DFT results

Th2S3-type titanium sesquioxide, (1 0 0) face, 15.8 Å thick film | GGA-PBE | work function φ: 4.66 eV; vs experiment: Ti2O3 (R-3c): work function 3.9 eV (single crystal, (10-12) face, UHV cleaved)
alpha-moly disilicide (I4/mmm, no. 139), (1 1 0) face, 13.5 Å thick film | vdW-DF-C09 | work function φ: 4.18 eV; vs experiment: MoSi2 (I4/mmm): work function 4.73 eV
LuReNiAl (F-43m), (110) surface, 6.7 Å film | GGA-PBEsol | work function φ: 3.91 eV
WMoO6 (Amm2, no. 38), two-dimensional structure, 3 monolayers | GGA-PBE (remark: doubtful) | work function φ: 8.73 eV
Li2GaPTe, (110) film, about 10 Å thick (on the ordered crystal's own axes), with Ag for the outermost Li | revPBE | work function φ: 4.56 eV
Zr2CoP (P21/m, no. 11), (0 1 0) face, 7.3 Å thick film | RPBE | work function φ: 3.03 eV
rock-salt cadmium(II) selenide, (0 0 1) face, 8.6 Å thick film | PBEsol+D3(BJ) | work function φ: 5.18 eV
Nb2WMo (Cmm2), (010) surface, 6.9 Å film | GGA-PBE | work function φ: 4.63 eV
Rh2Co4Ni (Imm2, no. 44), (1 0 0) face, 3.9 Å thick film | GGA-PBE | work function φ: 4.46 eV
LaCu2Sn2 (P4/nmm, no. 129), (1 0 0) face, 4.5 Å thick film | PBE+D3(BJ) | work function φ: 4.00 eV
aluminium, slab cut parallel to the (0001) plane, thickness: approx. 12 Å | r²SCAN | work function φ: 4.11 eV
SrAgNiAs2 (I-4m2, no. 119), (1 0 0) face, 6.4 Å thick film | GGA-PBE | work function φ: 3.87 eV
Rh, (0001) film, about 11 Å thick, with Co for the outermost Rh | GGA-PBEsol | work function φ: 4.85 eV
B20-type manganese monogermanide, (0 0 1) face, 4.8 Å thick film | r²SCAN | work function φ: 4.63 eV
3R-NbS2 (R3m), sheet, 2 layers | PBE+D3(BJ) (remark: doubtful: the result may have an error that comes from the set-up or the analysis) | work function φ: 6.10 eV
InGa4As3Sb2 (Imm2, no. 44), (0 1 0) face, 6.4 Å thick film | GGA-PBE | work function φ: 4.47 eV